Simulation summary

Q: What does RPBE//rev-vdW-DF2 give for the reaction ring-C6* → chain-C6* on Al/Co-terminated CoAl(110) (chain-C6: a chain of bare carbon atoms, ring-C6: a ring of bare carbon atoms)?
A: The activation barrier from the adsorbed reactant is 0.71 eV.

Task: estimate the RPBE//rev-vdW-DF2 result for *MoO<sub>2</sub>Cl<sub>2</sub> → *MoOCl<sub>2</sub> + *O on NH*-precovered Mo(110), 7.1 NH* nm⁻² (surface cell area 1.12 nm²) (remark: the layer rearranges into a higher form than its reference, and a lower one may exist; an adsorbed state may be short-lived; it may split as it lands; the layer has a lower arrangement that the search missed; the search may have missed a lower arrangement of the layer).
Answer: activation barrier from the adsorbed reactant 0.38 eV

Q: What does r²SCAN+rVV10//rev-vdW-DF2 give for CH<sub>2</sub>* → CH* + H* on W(110) (remark: the same calculation in rev-vdW-DF2 missed its lab check)?
A: The activation barrier from the adsorbed reactant is 0.09 eV.

Q: What does optB88-vdW//rev-vdW-DF2 give for the reaction Si2H6* → 2 SiH3* on Ru(0001) precovered with 5.9 O per nm² (1.02 nm² cell) (remark: the same calculation in rev-vdW-DF2 missed its lab check on clean surfaces' barriers; an adsorbate has partly split; it may split as it lands)?
A: The activation barrier from the adsorbed reactant is 0.55 eV.

Q: What does optB88-vdW//rev-vdW-DF2 give for the reaction Al(N(CH3)2)(EtCp)* → Al(EtCp)* + N(CH3)2* on Al-terminated RuAl(100) (remark: the same calculation in rev-vdW-DF2 missed its lab check; the top lies below the separated reactants or products)?
A: The activation barrier from the adsorbed reactant is 0.91 eV.

Task: estimate the rev-vdW-DF2 result for the reaction cyclo[CCCHCHCH]* → CHCHCCCH* on Co/Si-terminated CoSi(100) precovered with 16.2 Si per nm² (1.17 nm² cell) (remark: this method missed its lab check on clean surfaces' barriers; the surface itself rearranges; the layer rearranges into a lower form than its reference; the barrier may be far too high, as the path may not begin at the reactant's lowest pose; the layer is metastable).
Answer: activation barrier from the adsorbed reactant 2.86 eV

Task: estimate the RPBE//rev-vdW-DF2 result for the reaction SiClCH3* → SiCH3* + Cl* on Si-terminated hexagonal MoSi2(10-11) (remark: the saddle has no imaginary mode on a rigid slab; the surface itself rearranges).
Answer: activation barrier from the adsorbed reactant 0.42 eV

Task: estimate the optB88-vdW//rev-vdW-DF2 result for CCHN(ads) → CHC(ads) + N(ads) on NiAl(110) with mixed Al/Ni termination (remark: the same calculation in rev-vdW-DF2 missed its lab check).
Answer: activation barrier from the adsorbed reactant 1.30 eV